DFT results

With r²SCAN, we obtain for the (010) surface of Cd2HgSTe2 (Imm2) (4.5 Å film) a mean distance to the nearest neighbour of 2.628 Å, a distance between the film's outermost nuclei of 3.626 Å and a shortest distance between two atoms of 2.461 Å.
Calculations on Mg2Zn5O7 (R3m) with AM05 yield a calculated widest gap near the Fermi level of 1.048 eV and a calculated gap between filled and empty levels of 1.048 eV.